Computed values

r²SCAN+rVV10//rev-vdW-DF2 gives the reaction Ni(EtCp)* + H* → Ni* + EtCpH* on Al/Ni-terminated NiAl(110) (EtCpH: 1-ethylcyclopentadiene) (remark: this method puts whole depositions too far uphill) an energy change of the surface reaction, each species adsorbed on its own of 1.99 eV.
r²SCAN+rVV10 gives C replacing one S atom in an isolated Janus MoSSe monolayer of 2H type a q at EF = E_VBM + Eg/2 of 0.00 e.
PBEsol ΔSCF on r²SCAN+rVV10 geometries gives an O atom (in C4MoO4; bonded to C; O-C 1.17 Å) of reacted Mo(CO)6 (split into C4MoO4 (on Rh) and 2 × CO (on Rh)) on bare Rh(111) (coverage 1.01 per nm²) (remark: its lab check passed, but had no case like this; other products may be lower) an O 1s BE (vs. EF, one-point calibration to experiment) of 531.03 eV.
r2SCAN meta-GGA gives the bound H–vacancy pair, with the vacancy on the Al site, in ScAl3 (Pm-3m, No. 221) (H coordinated by 1 Al and 2 Sc) a minimum H-Al distance of 1.78 Å, a minimum H-Sc distance of 2.12 Å and a H offset from the closest perfect-lattice Al position (a vacancy) of 1.44 Å.
optB88-vdW//rev-vdW-DF2 gives CH2NC(CH3)NCH adsorbed on the Al/Co-terminated CoAl(110) surface (remark: the same calculation in rev-vdW-DF2 missed its lab check) a ΔEf (vs. CH4(g), NH3(g), H2(g)) of 4.05 eV.
r2SCAN meta-GGA predicts that wurtzite ZnO doped with Si (2.08% of cation sites), charge-compensated by cation vacancies (2.08% of cation sites) (zero stress, one Zn46SiO48 special quasirandom structure (SQS), single-domain) (remark: not checked against measurements) has a 33 component of the piezoelectric stress tensor e of 1.23 C m⁻², a 31 component of the piezoelectric stress tensor e of -0.63 C m⁻², a 15 component of the piezoelectric stress tensor e of -0.49 C m⁻² and a piezoelectric stress constant e31,f of a clamped thin film of -1.25 C m⁻².
DD-PBE0 on HSE06 geometries predicts that interstitial F in alpha-quartz SiO2 (P3221) (charge 0, spin 1/2, about C1 symmetry, nucleus: Si with 1 F at 1.62 Å and 4 O at 1.62 to 2.04 Å, 2.04 Å from the atom with the most spin) has a site spin magnetisation (Voronoi-cell integration) of -0.009 electrons.
r2SCAN meta-GGA predicts that wurtzite Al0.75Sc0.25N doped with 2.08% In on the cation sites (cell relaxed to zero stress, single Al35Sc12InN48 SQS, lowest-energy polarization inversion path found with no imposed uniformity, 48 f.u.) (remark: not checked against measurements) has a ferroelectric switching energy barrier of 76.0 meV per formula unit.